{"formula": "ZnCd3As4O14", "sg": "C2", "xc": "WC", "remark": "doubtful: it includes the strain energy of another functional's geometry", "mixing energy relative to Zn2As2O7 and Cd2As2O7 in the C2/c structure [meV/atom]": -4.243}